Simulation summary

crystal & symmetry & method & result \\
\hline
Ti$_2$Ni$_2$CuAl$_5$ & P4/mbm & r2SCAN & free-carrier plasma frequency 2.67 eV; Fermi velocity v$_F$ (rms) 3.47 ×10⁵ m/s; bulk resistivity × electron mean free path 25.3 ×10⁻¹⁶ Ω m²; minimum plasma energy ħω_p 2.62 eV; largest principal plasma frequency 2.76 eV; product of bulk resistivity and mean free path (ρ$_{0λ}$) along the optimal axis 24.6 ×10⁻¹⁶ Ω m² \\
Cs$_3$Tl$_2$Br$_5$Cl$_2$ & I4/mmm & r2SCAN+rVV10 & free-carrier plasma frequency 2.35 eV; Fermi velocity v$_F$ (rms) 7.01 ×10⁵ m/s; bulk resistivity × electron mean free path 63.6 ×10⁻¹⁶ Ω m²; minimum plasma energy ħω_p 0.08 eV; largest principal plasma frequency 2.88 eV; product of bulk resistivity and mean free path (ρ$_{0λ}$) along the optimal axis 42.4 ×10⁻¹⁶ Ω m² \\
Ho$_3$Ni$_6$Ga$_2$ & Im-3m & r2SCAN & free-carrier plasma frequency 2.20 eV; Fermi velocity v$_F$ (rms) 2.13 ×10⁵ m/s; bulk resistivity × electron mean free path 24.8 ×10⁻¹⁶ Ω m² \\
Sc$_4$Pt$_2$Al & R-3m & r2SCAN & free-carrier plasma frequency 2.42 eV; Fermi velocity v$_F$ (rms) 2.63 ×10⁵ m/s; bulk resistivity × electron mean free path 23.7 ×10⁻¹⁶ Ω m²; minimum plasma energy ħω_p 2.14 eV; largest principal plasma frequency 2.55 eV; product of bulk resistivity and mean free path (ρ$_{0λ}$) along the optimal axis 22.0 ×10⁻¹⁶ Ω m² \\
ThAl$_2$ & Fd-3m & r2SCAN & free-carrier plasma frequency 4.73 eV; Fermi velocity v$_F$ (rms) 4.49 ×10⁵ m/s; bulk resistivity × electron mean free path 10.7 ×10⁻¹⁶ Ω m² \\
Y$_2$CoPt & Pmc2$_1$ & r2SCAN & free-carrier plasma frequency 1.60 eV; Fermi velocity v$_F$ (rms) 1.88 ×10⁵ m/s; bulk resistivity × electron mean free path 39.9 ×10⁻¹⁶ Ω m²; minimum plasma energy ħω_p 1.16 eV; largest principal plasma frequency 2.13 eV; product of bulk resistivity and mean free path (ρ$_{0λ}$) along the optimal axis 22.9 ×10⁻¹⁶ Ω m² \\
Mg2NiAl3 & P63/mmc & r2SCAN & free-carrier plasma frequency 5.18 eV; Fermi velocity v$_F$ (rms) 7.64 ×10⁵ m/s; bulk resistivity × electron mean free path 14.9 ×10⁻¹⁶ Ω m²; minimum plasma energy ħω_p 4.43 eV; largest principal plasma frequency 5.51 eV; product of bulk resistivity and mean free path (ρ$_{0λ}$) along the optimal axis 13.8 ×10⁻¹⁶ Ω m² \\
SrCa$_2$Pt$_9$ & R-3m & r2SCAN & free-carrier plasma frequency 3.57 eV; Fermi velocity v$_F$ (rms) 4.42 ×10⁵ m/s; bulk resistivity × electron mean free path 18.6 ×10⁻¹⁶ Ω m²; minimum plasma energy ħω_p 2.27 eV; largest principal plasma frequency 4.07 eV; product of bulk resistivity and mean free path (ρ$_{0λ}$) along the optimal axis 14.7 ×10⁻¹⁶ Ω m² \\
ZnPt$_2$RhO$_6$ & Cmmm & r2SCAN & free-carrier plasma frequency 2.17 eV; Fermi velocity v$_F$ (rms) 2.33 ×10⁵ m/s; bulk resistivity × electron mean free path 35.1 ×10⁻¹⁶ Ω m²; minimum plasma energy ħω_p 0.75 eV; largest principal plasma frequency 3.52 eV; product of bulk resistivity and mean free path (ρ$_{0λ}$) along the optimal axis 16.8 ×10⁻¹⁶ Ω m² \\
Zr$_2$TiAg$_2$ & Cmmm & r2SCAN & free-carrier plasma frequency 3.08 eV; Fermi velocity v$_F$ (rms) 3.52 ×10⁵ m/s; bulk resistivity × electron mean free path 20.4 ×10⁻¹⁶ Ω m²; minimum plasma energy ħω_p 2.98 eV; largest principal plasma frequency 3.26 eV; product of bulk resistivity and mean free path (ρ$_{0λ}$) along the optimal axis 19.0 ×10⁻¹⁶ Ω m² \\
Y$_3$PdSn$_3$Ge$_2$ & P-62m & r2SCAN & free-carrier plasma frequency 3.77 eV; Fermi velocity v$_F$ (rms) 4.83 ×10⁵ m/s; bulk resistivity × electron mean free path 18.3 ×10⁻¹⁶ Ω m²; minimum plasma energy ħω_p 2.79 eV; largest principal plasma frequency 4.18 eV; product of bulk resistivity and mean free path (ρ$_{0λ}$) along the optimal axis 15.3 ×10⁻¹⁶ Ω m² \\
ScHf$_2$Co$_9$ & R-3m & r2SCAN & free-carrier plasma frequency 2.83 eV; Fermi velocity v$_F$ (rms) 2.08 ×10⁵ m/s; bulk resistivity × electron mean free path 16.6 ×10⁻¹⁶ Ω m²; minimum plasma energy ħω_p 2.61 eV; largest principal plasma frequency 2.94 eV; product of bulk resistivity and mean free path (ρ$_{0λ}$) along the optimal axis 15.4 ×10⁻¹⁶ Ω m² \\
Sr$_5$Ca$_6$ & Immm & r2SCAN & free-carrier plasma frequency 1.70 eV; Fermi velocity v$_F$ (rms) 2.54 ×10⁵ m/s; bulk resistivity × electron mean free path 49.0 ×10⁻¹⁶ Ω m²; minimum plasma energy ħω_p 1.50 eV; largest principal plasma frequency 1.99 eV; product of bulk resistivity and mean free path (ρ$_{0λ}$) along the optimal axis 38.2 ×10⁻¹⁶ Ω m² \\
TiMnFeSb & F-43m & r2SCAN & free-carrier plasma frequency 3.28 eV; Fermi velocity v$_F$ (rms) 2.60 ×10⁵ m/s; bulk resistivity × electron mean free path 14.7 ×10⁻¹⁶ Ω m²; current spin polarization 18 % \\
Sr$_4$Pt$_3$Ag & Pmm2 & r2SCAN & free-carrier plasma frequency 3.34 eV; Fermi velocity v$_F$ (rms) 6.53 ×10⁵ m/s; bulk resistivity × electron mean free path 30.0 ×10⁻¹⁶ Ω m²; minimum plasma energy ħω_p 2.60 eV; largest principal plasma frequency 3.93 eV; product of bulk resistivity and mean free path (ρ$_{0λ}$) along the optimal axis 23.2 ×10⁻¹⁶ Ω m² \\
Mn$_4$TiS$_8$ & R-3m & r2SCAN & free-carrier plasma frequency 1.78 eV; Fermi velocity v$_F$ (rms) 2.28 ×10⁵ m/s; bulk resistivity × electron mean free path 39.4 ×10⁻¹⁶ Ω m²; minimum plasma energy ħω_p 1.75 eV; largest principal plasma frequency 1.79 eV; product of bulk resistivity and mean free path (ρ$_{0λ}$) along the optimal axis 35.4 ×10⁻¹⁶ Ω m² \\
ZrCu$_6$Al$_6$ & Immm & r2SCAN & free-carrier plasma frequency 4.95 eV; Fermi velocity v$_F$ (rms) 6.20 ×10⁵ m/s; bulk resistivity × electron mean free path 13.8 ×10⁻¹⁶ Ω m²; minimum plasma energy ħω_p 4.54 eV; largest principal plasma frequency 5.67 eV; product of bulk resistivity and mean free path (ρ$_{0λ}$) along the optimal axis 10.6 ×10⁻¹⁶ Ω m² \\
Y$_3$Cu$_4$Sn$_2$Si$_2$ & Immm & r2SCAN & free-carrier plasma frequency 2.99 eV; Fermi velocity v$_F$ (rms) 5.50 ×10⁵ m/s; bulk resistivity × electron mean free path 32.9 ×10⁻¹⁶ Ω m²; minimum plasma energy ħω_p 2.29 eV; largest principal plasma frequency 3.96 eV; product of bulk resistivity and mean free path (ρ$_{0λ}$) along the optimal axis 20.3 ×10⁻¹⁶ Ω m² \\
Ti6In2Ge & P-62m & r2SCAN & free-carrier plasma frequency 1.53 eV; Fermi velocity v$_F$ (rms) 1.50 ×10⁵ m/s; bulk resistivity × electron mean free path 34.3 ×10⁻¹⁶ Ω m²; minimum plasma energy ħω_p 1.38 eV; largest principal plasma frequency 1.79 eV; product of bulk resistivity and mean free path (ρ$_{0λ}$) along the optimal axis 25.5 ×10⁻¹⁶ Ω m² \\
Zr2Pt2Ga & C2/c & r2SCAN & free-carrier plasma frequency 2.65 eV; Fermi velocity v$_F$ (rms) 2.31 ×10⁵ m/s; bulk resistivity × electron mean free path 18.1 ×10⁻¹⁶ Ω m²; minimum plasma energy ħω_p 2.42 eV; largest principal plasma frequency 2.82 eV; product of bulk resistivity and mean free path (ρ$_{0λ}$) along the optimal axis 16.0 ×10⁻¹⁶ Ω m² \\
HfAuZn$_2$ & P4/mmm & r2SCAN & free-carrier plasma frequency 6.35 eV; Fermi velocity v$_F$ (rms) 6.65 ×10⁵ m/s; bulk resistivity × electron mean free path 8.64 ×10⁻¹⁶ Ω m²; minimum plasma energy ħω_p 4.76 eV; largest principal plasma frequency 7.00 eV; product of bulk resistivity and mean free path (ρ$_{0λ}$) along the optimal axis 7.12 ×10⁻¹⁶ Ω m² \\
Ca4Au3Si & Pmm2 & r2SCAN & free-carrier plasma frequency 3.34 eV; Fermi velocity v$_F$ (rms) 4.52 ×10⁵ m/s; bulk resistivity × electron mean free path 21.6 ×10⁻¹⁶ Ω m²; minimum plasma energy ħω_p 2.48 eV; largest principal plasma frequency 4.06 eV; product of bulk resistivity and mean free path (ρ$_{0λ}$) along the optimal axis 14.2 ×10⁻¹⁶ Ω m² \\
Mg4Pd2In & P63/mmc & r2SCAN & free-carrier plasma frequency 5.91 eV; Fermi velocity v$_F$ (rms) 8.79 ×10⁵ m/s; bulk resistivity × electron mean free path 12.9 ×10⁻¹⁶ Ω m²; minimum plasma energy ħω_p 5.00 eV; largest principal plasma frequency 6.31 eV; product of bulk resistivity and mean free path (ρ$_{0λ}$) along the optimal axis 11.5 ×10⁻¹⁶ Ω m² \\
LiRuGa2 & Fm-3m & r2SCAN & free-carrier plasma frequency 6.73 eV; Fermi velocity v$_F$ (rms) 7.77 ×10⁵ m/s; bulk resistivity × electron mean free path 8.76 ×10⁻¹⁶ Ω m² \\
HfRhPdPt & Pmmm & r2SCAN & free-carrier plasma frequency 4.25 eV; Fermi velocity v$_F$ (rms) 3.52 ×10⁵ m/s; bulk resistivity × electron mean free path 11.0 ×10⁻¹⁶ Ω m²; minimum plasma energy ħω_p 4.10 eV; largest principal plasma frequency 4.45 eV; product of bulk resistivity and mean free path (ρ$_{0λ}$) along the optimal axis 9.00 ×10⁻¹⁶ Ω m² \\
Ni$_5$Cu$_2$Sb & I4/mmm & r2SCAN & free-carrier plasma frequency 3.80 eV; Fermi velocity v$_F$ (rms) 3.07 ×10⁵ m/s; bulk resistivity × electron mean free path 11.6 ×10⁻¹⁶ Ω m²; minimum plasma energy ħω_p 3.65 eV; largest principal plasma frequency 4.09 eV; product of bulk resistivity and mean free path (ρ$_{0λ}$) along the optimal axis 9.95 ×10⁻¹⁶ Ω m² \\
Fe$_3$Te$_2$ & Ibam & r2SCAN+rVV10 & free-carrier plasma frequency 2.47 eV; Fermi velocity v$_F$ (rms) 3.24 ×10⁵ m/s; bulk resistivity × electron mean free path 28.5 ×10⁻¹⁶ Ω m²; minimum plasma energy ħω_p 0.45 eV; largest principal plasma frequency 3.04 eV; product of bulk resistivity and mean free path (ρ$_{0λ}$) along the optimal axis 18.9 ×10⁻¹⁶ Ω m² \\
ScAu$_4$In & Cmmm & r2SCAN & free-carrier plasma frequency 4.95 eV; Fermi velocity v$_F$ (rms) 6.92 ×10⁵ m/s; bulk resistivity × electron mean free path 14.9 ×10⁻¹⁶ Ω m²; minimum plasma energy ħω_p 4.53 eV; largest principal plasma frequency 5.21 eV; product of bulk resistivity and mean free path (ρ$_{0λ}$) along the optimal axis 13.8 ×10⁻¹⁶ Ω m² \\
Fe$_4$Ir$_3$Pd & Pmmm & r2SCAN & free-carrier plasma frequency 4.12 eV; Fermi velocity v$_F$ (rms) 4.35 ×10⁵ m/s; bulk resistivity × electron mean free path 13.6 ×10⁻¹⁶ Ω m²; minimum plasma energy ħω_p 2.70 eV; largest principal plasma frequency 5.86 eV; product of bulk resistivity and mean free path (ρ$_{0λ}$) along the optimal axis 6.95 ×10⁻¹⁶ Ω m² \\
Ag$_2$IrF$_8$ & C2/m & r2SCAN+rVV10 & free-carrier plasma frequency 1.20 eV; Fermi velocity v$_F$ (rms) 1.27 ×10⁵ m/s; bulk resistivity × electron mean free path 55.3 ×10⁻¹⁶ Ω m²; minimum plasma energy ħω_p 0.39 eV; largest principal plasma frequency 1.83 eV; product of bulk resistivity and mean free path (ρ$_{0λ}$) along the optimal axis 24.7 ×10⁻¹⁶ Ω m² \\
Cu5Au7Sn & Imm2 & r2SCAN & free-carrier plasma frequency 5.11 eV; Fermi velocity v$_F$ (rms) 7.49 ×10⁵ m/s; bulk resistivity × electron mean free path 15.1 ×10⁻¹⁶ Ω m²; minimum plasma energy ħω_p 4.48 eV; largest principal plasma frequency 5.49 eV; product of bulk resistivity and mean free path (ρ$_{0λ}$) along the optimal axis 13.3 ×10⁻¹⁶ Ω m² \\
IrLiNaCl6 & P-31c & r2SCAN & free-carrier plasma frequency 0.64 eV; Fermi velocity v$_F$ (rms) 1.16 ×10⁵ m/s; bulk resistivity × electron mean free path 146 ×10⁻¹⁶ Ω m²; minimum plasma energy ħω_p 0.64 eV; largest principal plasma frequency 0.65 eV; product of bulk resistivity and mean free path (ρ$_{0λ}$) along the optimal axis 137 ×10⁻¹⁶ Ω m² \\